{"compound": "TiIr4Zn2Sn", "space_group": "P4/mmm", "method": "r²SCAN", "stiffness coefficient c11 [GPa]": 345, "stiffness coefficient c12 [GPa]": 141, "stiffness coefficient c13 [GPa]": 222, "stiffness coefficient c33 [GPa]": 244, "stiffness coefficient c44 [GPa]": 118, "stiffness coefficient c66 [GPa]": 111}
{"compound": "Rb2CuTaSe4", "space_group": "Fddd", "method": "r2SCAN+rVV10", "stiffness coefficient c44 [GPa]": 4.1, "stiffness coefficient c55 [GPa]": 4.7, "stiffness coefficient c66 [GPa]": 17.4}
{"compound": "NbRhS4", "space_group": "Pmn2_1", "method": "r2SCAN+rVV10", "stiffness coefficient c11 [GPa]": 185, "stiffness coefficient c12 [GPa]": 46.6, "stiffness coefficient c13 [GPa]": 16.1, "stiffness coefficient c22 [GPa]": 143, "stiffness coefficient c23 [GPa]": 14.8, "stiffness coefficient c33 [GPa]": 40.7}
{"compound": "C13H17ClN2O", "space_group": "P-1", "method": "r2SCAN+rVV10", "stiffness coefficient c45 [GPa]": -0.7, "stiffness coefficient c46 [GPa]": -0.1, "stiffness coefficient c56 [GPa]": 0.4}
{"compound": "SrMgAgGa2", "space_group": "Imm2", "method": "r²SCAN", "stiffness coefficient c11 [GPa]": 98.5, "stiffness coefficient c12 [GPa]": 22.4, "stiffness coefficient c13 [GPa]": 35.9, "stiffness coefficient c22 [GPa]": 93.1, "stiffness coefficient c23 [GPa]": 44.7, "stiffness coefficient c33 [GPa]": 83.6}
{"compound": "BaPdF5", "space_group": "P-1", "method": "r²SCAN", "stiffness coefficient c45 [GPa]": -1.1, "stiffness coefficient c46 [GPa]": -5.5, "stiffness coefficient c56 [GPa]": 7.5}
{"compound": "SrCuAl", "space_group": "C2/m", "method": "r²SCAN", "stiffness coefficient c11 [GPa]": 56.5, "stiffness coefficient c12 [GPa]": 26.7, "stiffness coefficient c13 [GPa]": 19.6, "stiffness coefficient c22 [GPa]": 112, "stiffness coefficient c23 [GPa]": 12.8, "stiffness coefficient c33 [GPa]": 55.4}
{"compound": "PrZnSbO", "space_group": "P4/nmm", "method": "r²SCAN", "stiffness coefficient c11 [GPa]": 156, "stiffness coefficient c12 [GPa]": 32.1, "stiffness coefficient c13 [GPa]": 40.6, "stiffness coefficient c33 [GPa]": 90.9, "stiffness coefficient c44 [GPa]": 14.8, "stiffness coefficient c66 [GPa]": 32.2}